{"formula": "the gas-phase reaction ZrCl2(OiPr)2 → ZrCl2(OiPr) + OiPr", "xc": "CCSD(T)//PBE0-D3(BJ)", "remark": "not checked against measurements", "bond dissociation enthalpy at 298 K [kJ/mol]": 498.2}
{"formula": "gas-phase reaction Mg(acac)2(NH3) → Mg(acac)2 + NH3", "case": "acac: acetylacetonato", "xc": "PBE0-D3(BJ)", "remark": "not checked against measurements", "bond dissociation enthalpy at 298 K [kJ/mol]": 49.7, "reaction entropy at 298 K and 1 bar [J/(mol K)]": 110}
{"formula": "gas-phase reaction Ti(NMe2)4(C2H4) → Ti(NMe2)4 + C2H4", "xc": "r2SCAN-D4//PBE0-D3(BJ)", "remark": "not checked against measurements; a ligand is only loosely held", "bond dissociation enthalpy at 298 K [kJ/mol]": 10.3}
{"formula": "the gas-phase reaction InCl2(NH2) → InCl(NH2) + Cl", "xc": "CCSD(T)//PBE0-D3(BJ)", "remark": "not checked against measurements", "bond dissociation enthalpy at 298 K [kJ/mol]": 370.9}
{"formula": "gas-phase reaction SiMe3(NHSiMe3) → SiMe3 + NHSiMe3", "xc": "ωB97M-V//PBE0-D3(BJ)", "remark": "not checked against measurements", "bond dissociation enthalpy at 298 K [kJ/mol]": 489.3, "Gibbs energy of reaction at 298 K and 1 bar [kJ/mol]": 430, "Gibbs energy of reaction at 500 K and 1 bar [kJ/mol]": 388, "Gibbs energy of reaction at 700 K and 1 bar [kJ/mol]": 347}
{"formula": "gas-phase reaction WF2(OH)4 → WF(OH)4 + F", "xc": "ωB97M-V//PBE0-D3(BJ)", "bond dissociation enthalpy at 298 K [kJ/mol]": 439.7, "Gibbs energy of reaction at 298 K and 1 bar [kJ/mol]": 401, "Gibbs energy of reaction at 500 K and 1 bar [kJ/mol]": 375, "Gibbs energy of reaction at 700 K and 1 bar [kJ/mol]": 350}
{"formula": "gas-phase reaction MoCl5(PMe3) → MoCl5 + PMe3", "xc": "ωB97M(2)//PBE0-D3(BJ)", "remark": "this method missed its lab check", "bond dissociation enthalpy at 298 K [kJ/mol]": 145.2}
{"formula": "the gas-phase reaction Hf(NH2)2(NMe2)2 → Hf(NH2)(NMe2)2 + NH2", "xc": "ωB97M-V//PBE0-D3(BJ)", "remark": "not checked against measurements", "bond dissociation enthalpy at 298 K [kJ/mol]": 446.5, "Gibbs energy of reaction at 298 K and 1 bar [kJ/mol]": 400, "Gibbs energy of reaction at 500 K and 1 bar [kJ/mol]": 369, "Gibbs energy of reaction at 700 K and 1 bar [kJ/mol]": 339}